DFT results

Compound & Symmetry & Case & Method & Result \\
\hline
In₂La₃Zn & No. 123 & (101) face, thickness t = 10.8 Å & WC & average DOS within approximately ±0.2 eV of the Fermi level 1.002 states/eV per atom \\
Ta3MoW2Al2 & I4mm & - & HSE06 hybrid DFT & average DOS within approximately ±0.4 eV of the Fermi level 0.452 states/eV per atom; G_VRH 88.04 GPa; VRH Young's modulus 232.9 GPa; Γ-point frequency of the computational cell's topmost phonon branch 320.4 cm^-1; mixing energy relative to Ta₂WAl and Mo₂WAl in the P4/mmm structure 17.20 meV/atom; Hill-averaged Poisson ratio 0.323 \\